Compound, Case, Theory, Remark, Surface segregation energy from a substitutional site in bulk NiSi to the TaN fracture surface (negative if favorable) [eV]
C substituted for Si at the Ta-terminated WC-type TaN(0001) // Pnma NiSi(010) coincidence interface, "A = 1.42 nm² per solute, coincidence lattice of 5:19 surface meshes, azimuthal rotation 7.4°, TaN strained by 3.5% and -3%", r2SCAN meta-GGA, "not checked against measurements; an idealized interface, with no sites tried inside the TaN; the host has moments that may be an artifact; the conductor would break within itself first", -3.35